First-principles data

crystal & space group & system & method & remark & result \\
\hline
ZrTiO4 & P2/c & (010) surface, 10.2 Å film & GGA-PBEsol & - & mean nearest-neighbour distance 1.905 Å; film thickness t from the outermost nuclear positions 9.549 Å; minimum nearest-neighbour distance 1.818 Å \\
tetragonal RbO$_4$I & I4$_1$/a, No. 88 & (001) surface, 6.5 Å film & HSE06 & - & mean nearest-neighbour distance 1.965 Å; film thickness t from the outermost nuclear positions 5.154 Å; minimum nearest-neighbour distance 1.756 Å \\
monoclinic VNiGe (vanadium nickel germanide) & P2$_1$/m, No. 11 & (110) surface, 11.3 Å film & r²SCAN & - & mean nearest-neighbour distance 2.409 Å; film thickness t from the outermost nuclear positions 10.84 Å; minimum nearest-neighbour distance 2.344 Å \\
tetragonal ZrSiTe & P4/nmm, No. 129 & freestanding sheet, 1 layer & r²SCAN+D3(BJ) & - & mean nearest-neighbour distance 2.777 Å; vertical height h between the lowest and highest atoms 7.073 Å; cell parameter a 3.654 Å \\
tetragonal BaCuAs (barium copper arsenide) & I4$_1$md, No. 109 & (100) surface, 4.4 Å film & r²SCAN & - & mean nearest-neighbour distance 2.596 Å; film thickness t from the outermost nuclear positions 3.887 Å; minimum nearest-neighbour distance 2.304 Å \\
tetragonal Ti-Rh-Pd compound Ti$_5$RhPd$_4$ & P4/mmm, No. 123 & (101) surface, 8.4 Å film & r²SCAN & - & mean nearest-neighbour distance 2.591 Å; film thickness t from the outermost nuclear positions 8.556 Å; minimum nearest-neighbour distance 2.457 Å \\
monoclinic Tl$_5$BiSe$_4$ (thallium bismuth selenide) & C2/m, No. 12 & (010) surface, 4.3 Å film & GGA-PBEsol & - & mean nearest-neighbour distance 2.898 Å; film thickness t from the outermost nuclear positions 4.218 Å; minimum nearest-neighbour distance 2.693 Å \\
Ag & - & (311) surface, 7.3 Å film & r²SCAN & - & mean nearest-neighbour distance 2.827 Å; film thickness t from the outermost nuclear positions 5.948 Å; minimum nearest-neighbour distance 2.823 Å \\
orthorhombic Mg-In-Bi compound Mg$_2$InBi & Pmmn, No. 59 & (100) surface, 8.0 Å film & r²SCAN & - & mean nearest-neighbour distance 3.103 Å; film thickness t from the outermost nuclear positions 5.628 Å; minimum nearest-neighbour distance 3.086 Å \\
tetragonal Au-Ag compound AuAg$_8$ & I4/mmm, No. 139 & (100) surface, 17.2 Å film & r²SCAN & - & mean nearest-neighbour distance 2.856 Å; film thickness t from the outermost nuclear positions 15.75 Å; minimum nearest-neighbour distance 2.819 Å \\
L21 ScPt$_2$In & - & (110) surface, 11.5 Å film & r²SCAN & - & mean nearest-neighbour distance 2.761 Å; film thickness t from the outermost nuclear positions 9.674 Å; minimum nearest-neighbour distance 2.673 Å \\
tetragonal Mg-Zr-Pt compound MgZr$_2$Pt & P4mm, No. 99 & (110) surface, 11.7 Å film & r²SCAN & - & mean nearest-neighbour distance 2.826 Å; film thickness t from the outermost nuclear positions 9.583 Å; minimum nearest-neighbour distance 2.694 Å \\
TiMnIrSn & F-43m & (110) surface, 6.5 Å film & r²SCAN & doubtful & mean nearest-neighbour distance 2.639 Å; film thickness t from the outermost nuclear positions 5.292 Å; minimum nearest-neighbour distance 2.586 Å \\
rhombohedral Au-In-Sn compound Au$_2$InSn & R3m, No. 160 & (11$\bar{2}$0) surface, 4.0 Å film & GGA-PBEsol & - & mean nearest-neighbour distance 2.724 Å; film thickness t from the outermost nuclear positions 3.169 Å; minimum nearest-neighbour distance 2.700 Å \\
MgGaAs & C2 & (001) surface, 15.0 Å film & r²SCAN & doubtful: the cell's symmetry or starting geometry may have kept it from a lower structure & mean nearest-neighbour distance 2.560 Å; minimum nearest-neighbour distance 2.519 Å \\
trigonal GaBNP & P3m1, No. 156 & (11$\bar{2}$0) surface, 6.4 Å film & HSE06 & - & mean nearest-neighbour distance 1.695 Å; film thickness t from the outermost nuclear positions 5.270 Å; minimum nearest-neighbour distance 1.397 Å \\
trigonal TaMoN$_2$ (tantalum molybdenum nitride) & P$\bar{3}$m1, No. 164 & (11$\bar{2}$0) surface, 8.6 Å film & r²SCAN & - & mean nearest-neighbour distance 2.112 Å; film thickness t from the outermost nuclear positions 6.997 Å; minimum nearest-neighbour distance 2.034 Å \\
PtNi2Cu5 & I4/mmm & (100) surface, 3.6 Å film & GGA-PBEsol & - & mean nearest-neighbour distance 2.418 Å; film thickness t from the outermost nuclear positions 1.862 Å; minimum nearest-neighbour distance 2.368 Å \\
trigonal Ni-Cu-Al compound NiCu$_3$Al$_6$ & P3m1, No. 156 & (11$\bar{2}$0) surface, 8.2 Å film & r²SCAN & - & mean nearest-neighbour distance 2.424 Å; film thickness t from the outermost nuclear positions 6.470 Å; minimum nearest-neighbour distance 2.331 Å \\
BaAg3In & - & (100) film, about 8 Å thick, with Cu for the outermost Ag & GGA-PBEsol & - & mean nearest-neighbour distance 2.721 Å; vertical height h between the lowest and highest atoms 4.974 Å; d$_{NN}$ between a substituted site and the rest of the film 2.507 Å \\
TaPt & Pmma & (001) surface, 10.0 Å film & r²SCAN & - & mean nearest-neighbour distance 2.748 Å; film thickness t from the outermost nuclear positions 7.912 Å; minimum nearest-neighbour distance 2.722 Å \\
tetragonal Ti-Nb-Al compound Ti$_2$NbAl$_5$ & I4/mmm, No. 139 & (100) surface, 3.9 Å film & r²SCAN & - & mean nearest-neighbour distance 2.725 Å; film thickness t from the outermost nuclear positions 2.010 Å; minimum nearest-neighbour distance 2.698 Å \\
monoclinic MnOF$_2$ & P2$_1$/c, No. 14 & (010) surface, 12.3 Å film & r²SCAN & - & mean nearest-neighbour distance 1.790 Å; film thickness t from the outermost nuclear positions 11.21 Å; minimum nearest-neighbour distance 1.271 Å \\
rhombohedral Ba-Rh-Ni compound Ba$_2$RhNi$_2$ & R$\bar{3}$m, No. 166 & (11$\bar{2}$0) surface, 6.3 Å film & GGA-PBEsol & - & mean nearest-neighbour distance 2.507 Å; film thickness t from the outermost nuclear positions 4.818 Å; minimum nearest-neighbour distance 2.399 Å \\